First-principles data

* clean rutile-TiO<sub>2</sub>(110) slab, Mo atom (in F4Mo; bonded to 4 F, and to 2 O of the surface) of reacted MoF6 (split into F4MoO (with O from the slab, on O and Ti) and 2 × F (on Ti)), at a coverage of 0.87/nm²: PBEsol ΔSCF on r²SCAN+rVV10 geometries (remark: its lab check passed, but had no case like this; its calibration, in a metal, may not carry over; other products may be lower; less sure, as electrons probably drifted into a level that the hole pulls down; functionals disagree widely; less sure for a transition metal in a compound) BE(Mo 3d5/2) relative to E<sub>vac</sub> of the surface prior to adsorption (single-line experimental calibration) 238.42 eV
* bare Mo(110) slab, surface Mo atom (bonded to 10 Mo, and to I of the adsorbate; level with the adsorbate-free surface's top heavy atom; one of 2 alike) beside intact adsorbed HI, at a coverage of 0.89/nm²: r²SCAN ΔSCF on r²SCAN+rVV10 geometries (remark: its lab check passed, but had no case like this; at best metastable, as a reacted form is lower) Mo 3d5/2 core-level binding energy relative to E<sub>F</sub> (calibrated against one experimental peak) 227.70 eV, ΔBE(Mo 3d5/2) vs. the substrate peak -0.19 eV, initial-state part of BE(Mo 3d5/2) − BE(substrate Mo 3d5/2) -0.07 eV, Mo 3d5/2 final-state shift vs. the substrate line -0.12 eV